Calculated properties

According to PBEsol on HSE06 geometries, lithium substituting for gallium paired with iron substituting for gallium in alpha-GaN (charge 0, spin 5/2, about C1 symmetry, nucleus: Li with 4 N at 1.93 to 2.30 Å, part of the defect, 3.17 Å from the atom with the most spin) (remark: the ground state is unsure; may be spin-contaminated; not a gapped ground state in this method) has a contact hyperfine coupling to the lithium-7 nucleus of -0.66 MHz, an axial component b of the ⁷Li hyperfine tensor (A∥ = A_iso + 2b) of -0.50 MHz and an integrated spin magnetization in the atom's Voronoi volume of 0.022 electrons.